DFT results

According to LAK, Ir2Zr2Ca in #139 (under biaxial strain of +3% in the (001) plane) has a calculated band gap of 0.0 eV.
According to GGA-PBEsol, ZnSc2La in #123 has a resistivity times mean free path, ρλ (in the basal plane) of 9.699 10⁻¹⁶ Ω m², a resistivity times mean free path, ρλ (along c) of 15.44 10⁻¹⁶ Ω m², a Poisson's ratio (Hill average) of 0.241, a longitudinal speed of sound in a polycrystal of 4.111 km/s, a transverse speed of sound in a polycrystal of 2.401 km/s and an elastic Debye temperature of 278.1 K.
At the HSE level, VGe2 in I4/mmm (+5.4% shear strain between [001] and [110]) (remark: without LO-TO splitting) shows a highest zone-center phonon frequency of 272 cm⁻¹.
At the r²SCAN level, VMgGe in #129 (at 2 GPa) shows a lattice constant a of 3.801 Å, a lattice constant c of 6.764 Å, a density of 5.025 g/cm³, a mean distance to the nearest neighbour of 2.620 Å, a shortest distance from V to its first shell of neighbours of 2.562 Å and a longest distance from V to its first shell of neighbours of 2.991 Å.
According to vdW-DF2, Sn2GaLa2Ge in #187 has a calculated band gap of 0.0 eV.
According to GGA-PBEsol, V2BiTaO10 in #38 (constrained to the TaNbV2O10 lattice) (remark: doubtful) has a mean electronic relative permittivity of 6.469 and a long-wavelength refractive index (mean over directions) of 2.543.
According to HSE, Ga2HgS2Se2 in #5 (applied [100]–[010] shear of +3%) has a calculated smallest direct gap of 2.139 eV.
At the GGA-PBEsol level, Mg3CaAs2N6 in #1 shows a volume of 13 Å³ per atom.